{"compound": "SrCaC2O6", "space_group": "Pmc21", "method": "r2SCAN", "electron effective mass [m_e]": 1.02}